Simulation summary

Task: estimate the r2SCAN meta-GGA result for Zr2TiN [P63/mmc].
Answer: shear modulus μ 75 GPa and Young's modulus 189 GPa

Task: estimate the r2SCAN meta-GGA result for orthorhombic In4Ca3O9 [Cmm2].
Answer: mass per unit volume 4.85 g cm⁻³, energy relative to the most stable decomposition products 212 meV atom⁻¹ and cohesion energy 4.76 eV atom⁻¹

Task: estimate the HSE06, with r2SCAN's spin-orbit correction result for rhombohedral Sn3Co2Te3 [R-3] (wavelength: 850, thickness: 500, diameter: 5, bias: 0, gap: HSE06, bands: semilocal).
Answer: calculated absorber energy bandgap (Eg) in the photodiode 1.04 eV

Task: estimate the r2SCAN+U result for monoclinic CrPb3O6 [P21/m].
Answer: shear modulus μ 16 GPa and Young's modulus 42 GPa

Task: estimate the r2SCAN meta-GGA result for tetragonal CoSmSrO4(001) [I4mm] (non-spin-polarized) (remark: may be polar).
Answer: E_surf 1.08 J/m2

Task: estimate the a photodiode's simulation (drift-diffusion, with HSE06's gap and AMSET on r2SCAN's bands) result for stibnite antimony trisulfide.
Answer: photodiode cut-off frequency 6.06 GHz, bandwidth × quantum efficiency 6.06 GHz, J_sat 5254.8 A/cm² and quantum efficiency at a wavelength of 405 nm 100 %

Q: What does r2SCAN meta-GGA give for rhombohedral GdCaO2 [R-3m]?
A: The maximum magnetic moment on an individual atom is 6.95 μ_B, the μ0M is 0.00 T, the spin polarization ratio at the Fermi energy (absolute value) is 0.00 % and the FM stabilisation energy against the most favourable competing order is -30 meV per magnetic atom.

Q: What does r2SCAN meta-GGA give for CaGeTe2 [Pm]?
A: The max. principal κL (300 K, BTE, r2SCAN) is 4.64 W/m-K.

Task: estimate the r2SCAN meta-GGA result for the (001) surface of Ba2Pd(AsO4)2 [C2/m].
Answer: IP 5.52 eV

Task: estimate the r2SCAN meta-GGA result for Hf5C4N [Immm].
Answer: cell volume per atom 12.3 Å³/atom

Task: estimate the r2SCAN meta-GGA result for orthorhombic HgMg2S3 [Cmc21].
Answer: shear modulus μ 19 GPa and Young's modulus 50 GPa

Q: What does r2SCAN+rVV10 give for trigonal TiTeS [P3m1]?
A: The B0 is 33 GPa.

Q: What does r2SCAN+rVV10 give for Sr2Si5N8 [Cc]?
A: The magnetic moment per atom is 0.00 μ_B/atom.

Task: estimate the Meep, on r2SCAN result for tetragonal Ni2SmGe2 [I4/mmm].
Answer: wire-grid polarizer extinction ratio at 248 nm 37.5 dB and wire-grid transmission for the passed polarisation at 248 nm 43 %

Q: What does r2SCAN+rVV10 give for Zn3Se2S [Cc]?
A: The κ_lat along the a axis at 300 K from the phonon Boltzmann equation in r2SCAN is 15.38 W/m-K, the r2SCAN lattice thermal conductivity κL in the b direction at 300 K from the phonon Boltzmann equation is 14.17 W/m-K, the c-axis phonon thermal conductivity κph at T = 300 K (Boltzmann transport equation, r²SCAN meta-GGA) is 15.95 W/m-K, the mean free path above which phonons carry half of the heat at 300 K (Boltzmann transport, r²SCAN) is 274.3 nm, the isotopically pure average lattice thermal conductivity at 300 K (r2SCAN, BTE) is 15.67 W/m-K and the fractional four-phonon contribution to the inverse lifetime of heat-carrying phonons at 300 K from Boltzmann transport theory at the r2SCAN level is 14.0 %.

Q: What does Boltzmann equation in r2SCAN+rVV10 give for rhombohedral PbSb2Te4 [R-3m]?
A: The fraction of the phonon thermal conductivity carried by interband tunneling at 300 K (r2SCAN BTE) is 18.00 %, the highest-to-lowest directional ratio of lattice thermal conductivity κl at 300 K obtained by solving the BTE with r2SCAN force constants is 2.34, the κ_lat along the lowest-conductivity axis (T = 300 K, BTE, r²SCAN) is 0.56 W/m-K, the mean relative phonon linewidth at 300 K (BTE, r2SCAN) is 3.90 % and the average κL at 300 K (BTE, r2SCAN) is 1.06 W/m-K.